First-principles data

- Pb3Si3N8 (Pm): PBE unit-cell parameter a 8.215 Å, lattice parameter b 3.195 Å, c-axis length 8.644 Å, calculated density 6.790 g/cm³, mean nearest-neighbour (NN) spacing 1.865 Å, lattice parameter β (conventional cell) 118.2 °